crystal  space group  case  theory  remark  result
Mg3Co2Ga  P4/mmm  -  SevenNet-l3i5 (machine-learned potential)  -  elastic constant C44 35.70 GPa; Poisson's ratio (Hill average) 0.353; longitudinal speed of sound in a polycrystal 4.558 km/s; transverse speed of sound in a polycrystal 2.170 km/s; elastic Debye temperature 286.9 K
YScAl2N4  C2/m  +2.4% biaxial strain in the (010) plane, other dimensions held  HSE12s  -  calculated band gap 2.10 eV
WMo2S2Se4  Cm  +2.4% uniaxial strain along [010], other dimensions held  r2SCAN+D3(BJ)  -  energy relative to the unstrained cell 6.871 meV/atom; uniaxial stress, positive in tension 4.529 GPa
Hf3In  Pm-3n  -  LDA  -  volume 20.3 Å³/atom
MgLa2TlN  P4/mmm  -  SevenNet-l3i5 (machine-learned potential)  -  volume 23.9 Å³/atom
MgPbCdO2ICl  Cm  -  r2SCAN+rVV10  -  volume 21.2 Å³/atom
W4Mo  P-1  -  optB86b-vdW  -  density of states within about 0.4 eV of the Fermi level 0.526 states/eV per atom
Sc3WRu4  P4/mmm  -  SOGGA  -  density of states within about 0.2 eV of the Fermi level 0.452 states/eV per atom
Cs2AgPbF6  Fm-3m  -  PBEsol  without LO-TO splitting  highest zone-center phonon frequency 325 cm-1
FeNiF6  R-3  -  PBEsol  -  bulk modulus 32 GPa
BaZrP2O8  P-3m1  -  LDA+U  -  calculated band gap 3.83 eV
BaCuSi2P3  P21/m  -  TASK  -  mean electron effective mass 0.36 m_e
Ta2CrMn  P4/mmm  -  HSE06  -  calculated band gap 0.00 eV
Au2Ga2S3Se  P3m1  at 3 GPa  rVV10  without LO-TO splitting  highest zone-center phonon frequency 317 cm-1
Sc4Au3In  R-3m  -  HSE06  -  density of states within about 0.2 eV of the Fermi level 0.497 states/eV per atom
NbRhAl2  P4/mmm  -  PBEsol  without LO-TO splitting  highest zone-center phonon frequency 379 cm-1
CaAuB  P-6m2  -  LDA  without LO-TO splitting  highest zone-center phonon frequency 427 cm-1
TiMo3S6Te2  P3m1  +3% biaxial strain in the (0001) plane, other dimensions held  rVV10  -  lowest optical phonon at the zone centre (negative if imaginary) 13.08 cm⁻¹
ScY2AlN4  R-3m  -  PBEsol  -  bulk modulus 193 GPa
Ti2CAs  R3m  -  HSE06  -  density of states within about 0.2 eV of the Fermi level 0.457 states/eV per atom; mean Fermi velocity 5.017 10⁵ m/s
Ag2ZnSnS4  Pc  -0.75% biaxial strain in the (001) plane  HSE06  -  calculated band gap 1.84 eV
Sn2HfSiO6  R3  -  r2SCAN+rVV10  -  formation energy -2.49 eV/atom
Lu2GeMoO8  I-4  -  PET-MAD-S 1.6 (machine-learned potential)  -  shear modulus (Hill average) 39.28 GPa; Young's modulus (Hill average) 108.6 GPa; elastic constant C11 271.8 GPa; elastic constant C12 137.9 GPa; elastic constant C13 87.40 GPa; elastic constant C33 232.0 GPa
Au2InAg2Sb  P-4m2  -  vdW-DF-cx  -  density of states within about 0.2 eV of the Fermi level 0.359 states/eV per atom
PtSeO4  I-4  -  mBJ  -  calculated smallest direct gap 2.456 eV
SrCa3SiGeO8  C2  -  r2SCAN+D3(BJ)  -  energy of mixing from Sr4SiGeO8 and Ca4SiGeO8 in the F222 structure 3.764 meV/atom
SnGe  P-6m2  -2% uniaxial strain along [0001]  GFN1-xTB (tight binding)  -  volume 28.1 Å³/atom
NaAlSbH  P63mc  -  PET-OMat-S (machine-learned potential)  -  shear modulus (Hill average) 18.76 GPa; Young's modulus (Hill average) 45.24 GPa; elastic constant C11 73.62 GPa; elastic constant C12 14.91 GPa; elastic constant C13 9.35 GPa; elastic constant C33 33.73 GPa
VPt  P4/mmm  -1% uniaxial strain along [001]  HSE06  -  lowest optical phonon at the zone centre (negative if imaginary) 180.1 cm⁻¹
RaSrBiAsO6  R3  on the lattice of BaSrBiAsO6  HISS+SOC  -  calculated band gap 2.91 eV
LaCu2Sn3  P6/mmm  -  LDA  -  volume 21.5 Å³/atom
La3CoSn  Pm-3m  -1.6% biaxial strain in the (111) plane  HSE06  -  density of states within about 0.2 eV of the Fermi level 0.586 states/eV per atom; energy relative to the unstrained cell 5.478 meV/atom; mean in-plane stress, positive in tension -1.917 GPa